| Compound | Symmetry | Case | Functional | Remark | Result |
|---|---|---|---|---|---|
| hexagonal Zr3Si3N8 | P-6 | - | GGA-PBE | - | lowest optical phonon at the zone centre (negative if imaginary) -100.6 cm⁻¹; mean electronic relative permittivity 5.965 |
| tetragonal Al2AsSb | P-4m2 | - | LDA | - | lowest optical phonon at the zone centre (negative if imaginary) 59.28 cm⁻¹ |
| trigonal CdZnTe2 | P3m1 | - | optB88-vdW | - | lowest optical phonon at the zone centre (negative if imaginary) 25.34 cm⁻¹ |
| Rb2Te | P63/mmc | at 1.5 GPa | LDA | - | lowest optical phonon at the zone centre (negative if imaginary) 50.07 cm⁻¹ |
| phenacite-type germanium nitride | - | +1.6% uniaxial strain along [0001], other dimensions held | GGA-PBE | - | lowest optical phonon at the zone centre (negative if imaginary) 104.7 cm⁻¹; mean electronic relative permittivity 5.363 |
| hexagonal SrAu2 | P6/mmm | -1.5% biaxial strain in the (0001) plane | r²SCAN | - | lowest optical phonon at the zone centre (negative if imaginary) 44.33 cm⁻¹ |
| tetragonal barium zirconate (BaZrO3) | I4/mcm | -1.5% uniaxial strain along [001], other dimensions held | rigid-ion Morse (force field) | doubtful: the result may have an error that comes from the set-up or the analysis | lowest optical phonon at the zone centre (negative if imaginary) 138.2 cm⁻¹ |
| tetragonal Pb2HfRuO6 | P4/mmm | - | MACE-MPA-0 (machine-learned potential) | - | lowest optical phonon at the zone centre (negative if imaginary) -92.42 cm⁻¹ |